Simulation summary

LDA run on TiAl(001) slab (C2/m), slab thickness = 17.3 Å (remark: doubtful: it includes the strain energy of another functional's geometry) finished: surface energy σ = 2.5 J/m²
MACE-MPA-0 (machine-learned potential) run on LaRhSi3(100) slab (I4mm), slab thickness = 4.2 Å finished: surface energy σ = 1.1 J/m²